Calculated properties

| crystal | space group | functional | result |
|---|---|---|---|
| Tl2AgPdCl6 | I4/m, tetragonal | r2SCAN+rVV10 | states at the Fermi level per eV per atom of its element (Tl 6s) 0.001; states at the Fermi level per eV per atom of its element (Tl 6p) 0.001; states at the Fermi level per eV per atom of its element (Ag 4d) 0.083; states at the Fermi level per eV per atom of its element (Pd 4d) 0.71; states at the Fermi level per eV per atom of its element (Cl 3p) 0.13 |
| CoNi5Zn6 | Cmmm, orthorhombic | r²SCAN | states at the Fermi level per eV per atom of its element (Co 3d) 0.54; states at the Fermi level per eV per atom of its element (Ni 3d) 0.33; states at the Fermi level per eV per atom of its element (Zn 3d) 0.011 |